DFT results

Within a mean-field microkinetic model on rev-vdW-DF2 (worse than guessing on published processes), thermal ALD, film: NiSi, starting surface: NiSi(111), mixed Ni/Si termination, pulse sequence: Ni(PF3)4, SiH3CH3 (doses: 10 Pa for 2 s then 100 Pa for 10 s, with 5 s purges) (remark: this model missed its lab check; saturation is unsure, as dense layers rebuild the surface; no growth of NiSi, with solid C favoured; that may be false, as this functional puts deposition too far uphill) is found to have a net areal density of Ni atoms added per cycle at 200 °C of 0.00 atoms/nm², a net areal density of Si atoms added per cycle at 200 °C of 0.00 atoms/nm², a net areal density of Ni atoms added per cycle at 300 °C of 0.00 atoms/nm², a net areal density of Si atoms added per cycle at 300 °C of 0.00 atoms/nm², a net areal density of Ni atoms added per cycle at 400 °C of 0.00 atoms/nm² and a net areal density of Si atoms added per cycle at 400 °C of 0.00 atoms/nm².

the gas-phase reaction BMe2Et → BMeEt + Me was studied in PBE0-D3(BJ), where its R(B-C_LG) in the reactant, LG = leaving group equals 1.568 Å, its total Mayer-Wiberg bond order to the leaving ligand equals 1.03, its relaxed bond force constant k_relaxed for the bond that dissociates equals 366 N/m, its QTAIM charge of the leaving ligand in the reactant equals -0.67 e and its bond snapping energy (electronic, unrelaxed fragments) equals 487 kJ/mol.